First-principles data

compound	case	functional	remark	result
dried a-SiO2 with strained, exposed Si atoms and 1.4 free OH groups per nm²	C atom (in C2H5; bonded to 3 H and C) of reacted GaEt3 (split into C4H10Ga (on O) and C2H5 (on Si)), coverage 0.69 per nm²	r2SCAN+rVV10	one small patch, and a learned potential made the glass; the surface is metastable, as it has a lower form; other products may be lower	bond length C-H 1.09 Å; bond length C-C 1.53 Å; height above the adsorbate-free surface's top heavy atom 1.1 Å
bare monoclinic ZrO2(-111)	C atom (bonded to H and 2 O, and to O of the surface) of intact adsorbed HCOOH, coverage 0.75 per nm²	r2SCAN+rVV10	at best metastable, as a reacted form is lower	bond length C-H 1.10 Å; shortest bond length C-O 1.33 Å; longest bond length C-O 1.48 Å; bond length C-O (to the surface) 1.41 Å; height above the adsorbate-free surface's top heavy atom 0.9 Å
clean RuAl(110)	C atom (in C2H5S; bonded to 3 H and C) of reacted EtSH (split into C2H5S (on Ru) and H (on Ru)), coverage 1.00 per nm²	r2SCAN+rVV10	other products may be lower	bond length C-H 1.09 Å; bond length C-C 1.51 Å; height above the adsorbate-free surface's top heavy atom 3.8 Å
(2×2)-O/Ru(0001) (0.25 ML, hcp hollow)	C atom (in C2H6ClSi; bonded to 3 H and Si; one of 2 alike) of reacted SiMe2Cl2 (split into C2H6ClSi (on O and Ru) and Cl (on Ru)), coverage 0.99 per nm²	r2SCAN+rVV10	other products may be lower	bond length C-H 1.09 Å; bond length C-Si 1.84 Å; height above the adsorbate-free surface's top heavy atom 2.9 Å
hydroxylated monoclinic HfO2(-111), with 2.3 terminal OH and 2.3 bridging OH per nm²	C atom (bonded to H and 2 C; one of 5 alike) of intact adsorbed PhSH, coverage 0.76 per nm²	r2SCAN+rVV10	-	bond length C-H 1.08 Å; bond length C-C 1.39 Å; height above the adsorbate-free surface's top heavy atom 2.2 Å
hydroxylated (0001) surface of α-Al2O3 with a bridging OH density of 15.3 nm⁻²	C atom (in C10H14IrO4; bonded to 3 H and C; one of 4 alike) of the adsorbed product of the step O-H* + Ir(acac)3 → O-Ir(acac)2* + Hacac, coverage 0.73 per nm²	r2SCAN+rVV10	the product may have lower forms	bond length C-H 1.09 Å; bond length C-C 1.50 Å; height above the adsorbate-free surface's top heavy atom 4.2 Å
bare Ir(111)	C atom (bonded to H and 2 C, and to Ir of the surface; one of 6 alike) of intact adsorbed benzene, coverage 0.98 per nm²	r2SCAN+rVV10	-	bond length C-H 1.09 Å; shortest bond length C-C 1.43 Å; longest bond length C-C 1.47 Å; bond length C-Ir (to the surface) 2.19 Å; height above the adsorbate-free surface's top heavy atom 2.2 Å
clean (111) surface of copper	C atom (in C4H13AlN; bonded to 3 H and C) of reacted AlH3(NEtMe2) (split into C4H13AlN (on Cu) and H (on Cu)), coverage 1.14 per nm²	r2SCAN+rVV10	other products may be lower	bond length C-H 1.09 Å; bond length C-C 1.51 Å; height above the adsorbate-free surface's top heavy atom 3.4 Å
TiN(111), with a full layer of O in the places of the next N, and H on one O in three	C atom (in C7H18NSi, which has no bond to the surface; bonded to 2 H and 2 C; one of 2 alike) of reacted trimethyl(pyrrolidino)silane (turned into C7H18NSi (with H from the slab, with no bond to the surface)), coverage 1.08 per nm²	r2SCAN+rVV10	an idealized termination; other products may be lower	bond length C-H 1.09 Å; shortest bond length C-C 1.52 Å; longest bond length C-C 1.53 Å; height above the adsorbate-free surface's top heavy atom 2.8 Å
germanium (100) surface in the 2×1 reconstruction with one hydrogen atom bonded to each dimer atom	C atom (in C9H24HfN3; bonded to 2 H, N and C; one of 3 alike) of the adsorbed product of the step Ge-H* + Hf(NEtMe)4 → Ge-Hf(NEtMe)3* + HNEtMe, coverage 0.78 per nm²	r2SCAN+rVV10	the product may have lower forms	bond length C-H 1.10 Å; bond length C-N 1.45 Å; bond length C-C 1.52 Å; height above the adsorbate-free surface's top heavy atom 4.0 Å
clean (110) surface of molybdenum	C atom (in C3H7Si; bonded to 2 H, C and Si) of reacted Si(nPr)Cl3 (split into C3H7Si (on Mo) and 3 × Cl (on Mo)), coverage 0.89 per nm²	r2SCAN+rVV10	other products may be lower	bond length C-H 1.10 Å; bond length C-C 1.53 Å; bond length C-Si 1.88 Å; height above the adsorbate-free surface's top heavy atom 3.7 Å
bare (010) surface of NiSi (space group Pnma, b < a and b < c)	C atom (bonded to H and 2 C, and to Ni of the surface) of intact adsorbed acetylacetone (enol), coverage 0.89 per nm²	r2SCAN+rVV10	the thin slab distorts; the surface is metastable, as it has a lower form	bond length C-H 1.09 Å; shortest bond length C-C 1.38 Å; longest bond length C-C 1.51 Å; bond length C-Ni (to the surface) 2.16 Å; height above the adsorbate-free surface's top heavy atom 2.1 Å
(0001) surface of β-Si3N4 with NH2 and NH coverages of 6.0 and 6.0 nm⁻²	C atom (in C2H4O; bonded to H, O and C, and to N of the surface) of reacted MeCHO (turned into C2H6NO (with NH2 from the slab, on Si)), coverage 0.67 per nm²	r2SCAN+rVV10	other products may be lower	bond length C-H 1.09 Å; bond length C-O 1.44 Å; bond length C-C 1.52 Å; bond length C-N (to the surface) 1.44 Å; height above the adsorbate-free surface's top heavy atom 0.9 Å
silicon (100) surface in the 2×1 reconstruction with one chlorine atom bonded to each dimer atom	C atom (in C4H8O; bonded to H, O and C, and to Si of the surface) of reacted butanal (inserted into a surface Si-Si bond), coverage 0.85 per nm²	r2SCAN+rVV10	other products may be lower	bond length C-H 1.10 Å; bond length C-O 1.44 Å; bond length C-C 1.51 Å; bond length C-Si (to the surface) 1.89 Å; height above the adsorbate-free surface's top heavy atom -0.5 Å
gaseous N,N-dimethylpropylamine (NMe2Pr)	C atom (bonded to 3 H and C), isolated molecule	r2SCAN+rVV10	-	bond length C-H 1.09 Å; bond length C-C 1.52 Å
clean C54-TiSi2(001)	C atom (bonded to 3 H and C) of intact adsorbed EtOH, coverage 0.64 per nm²	r2SCAN+rVV10	the thin slab distorts; the surface is metastable, as it has a lower form	bond length C-H 1.09 Å; bond length C-C 1.51 Å; height above the adsorbate-free surface's top heavy atom 3.8 Å